DFT results

bismuth arsenide (BiAs) [No. 160]
functional: r²SCANh
atomic volume: 28.7 Å³/atom

Cs<sub>2</sub>HfO<sub>3</sub> [No. 63]
functional: r²SCAN+rVV10
atomic volume: 21.1 Å³/atom

ScCoC<sub>2</sub> [No. 129]
functional: r2SCAN
atomic volume: 10.0 Å³/atom

PtSc<sub>7</sub>Mo<sub>12</sub>O<sub>48</sub> [No. 1]
functional: r2SCAN
atomic volume: 18.0 Å³/atom